Simulation summary

orthorhombic BaY3Ru(001) slab [No. 51], 6.6 Å slab by HSE06 => E_vac − EF 2.63 eV
monoclinic PdCo3SiGe3(010) slab [No. 8], 5.4 Å slab by HSE12s => E_vac − EF 4.72 eV
Nb3WCN3 [P3m1], (11-20) surface, 4.4 Å film by r2SCAN+D3(BJ)-ATM => E_vac − EF 4.00 eV
tetragonal LaIr2Al2(100) slab [No. 129], 12.8 Å slab by r2SCAN => E_vac − EF 3.91 eV
orthorhombic Pt5NiGe4(010) slab [No. 38], 6.9 Å slab by r2SCAN => E_vac − EF 4.90 eV
Zr3C, (11-20) thin film, roughly 8 Å in thickness, outermost Zr sites occupied by Ta by vdW-DF3-opt2 => E_vac − EF 3.80 eV
Sc2PtPd, (110) thin film, roughly 9 Å in thickness, outermost Pd sites occupied by Ni by HISS+SOC => E_vac − EF 3.61 eV
tetragonal TaMo2(110) slab [No. 123], 4.5 Å slab by LDA => E_vac − EF 4.73 eV
Ir4Ni [R-3m], (0001) surface, 10.7 Å film by HSE06 => E_vac − EF 5.61 eV
TiZnBi, (001) thin film, thickness ≈ 14 Å, indexed as {001} in the underlying tetragonal cell, Sn substituted for the outermost Bi by HSE03+SOC => E_vac − EF 4.34 eV
CaTi2Ir2 [I4/mmm], (100) surface, 8.4 Å film by BLYP => E_vac − EF 2.52 eV
tetragonal NbPd3Zn2(110) slab [No. 123], 6.0 Å slab by PBEsol => E_vac − EF 4.56 eV
orthorhombic Rh5Sn(010) slab [No. 65], 17.4 Å slab by r2SCAN => E_vac − EF 4.85 eV
Au3In2Bi2 [C2/m], (110) surface, 12.2 Å film by PBEsol (remark: doubtful: the cells may differ in a second way, such as a distortion that only some of them made, so their differences needn't come from the stated change) => E_vac − EF 4.10 eV
tetragonal RhCo2Ni(100) slab [No. 139], 7.1 Å slab by PBEsol => E_vac − EF 4.86 eV
orthorhombic Sr2CaAu(010) slab [No. 62], 15.5 Å slab by r2SCAN => E_vac − EF 2.56 eV
orthorhombic CsGaP(100) slab [No. 71], 5.8 Å slab by PBEsol (remark: doubtful: the run may have ended in a false, metastable or unconverged electronic or spin state) => E_vac − EF 3.14 eV
monoclinic WSnS4 [No. 12], 2D slab, N = 4 layers by SCAN+rVV10 => E_vac − EF 6.09 eV
hexagonal Zr3Rh2AuAl3(10-10) slab [No. 189], 6.3 Å slab by r2SCAN+SOC => E_vac − EF 3.93 eV
LaAu3Al3, (100) thin film, around 9 Å in thickness, indices relative to the ordered structure's axes, outermost Al exchanged for Tl by HSE06 => E_vac − EF 4.02 eV
hexagonal V4InC2As(11-20) slab [No. 187], 6.0 Å slab by r2SCAN => E_vac − EF 4.14 eV
tetragonal MoRh3Zn2(101) slab [No. 123], 8.2 Å slab by PBEsol => E_vac − EF 4.42 eV
cubic TiAl3(111) slab, 11.4 Å slab by r2SCAN => E_vac − EF 4.47 eV
hexagonal TiGe2(0001) slab [No. 180], 11.3 Å slab by PBEsol => E_vac − EF 4.06 eV
orthorhombic Y2Cu2Ga(110) slab [No. 65], 11.6 Å slab by optPBE-vdW => E_vac − EF 3.27 eV
orthorhombic TaPt2(110) slab [No. 71], 11.4 Å slab by r2SCAN => E_vac − EF 4.87 eV
tetragonal CaPdAlSi2(100) slab [No. 119], 6.1 Å slab by LDA => E_vac − EF 4.36 eV
trigonal ScZr2N3(10-10) slab [No. 164], 11.1 Å slab by optB86b-vdW => E_vac − EF 4.14 eV
Cr2As [P4/nmm], (100) surface, 8.7 Å film by PBEsol (remark: doubtful) => E_vac − EF 4.27 eV
cubic MgScNiCu(110) slab [No. 216], 8.8 Å slab by HSE06 => E_vac − EF 3.60 eV
tetragonal La3AuZn2(110) slab [No. 123], 10.5 Å slab by r2SCAN => E_vac − EF 2.88 eV
orthorhombic OsTe2(010) slab [No. 58], 16.0 Å slab by PBEsol => E_vac − EF 4.74 eV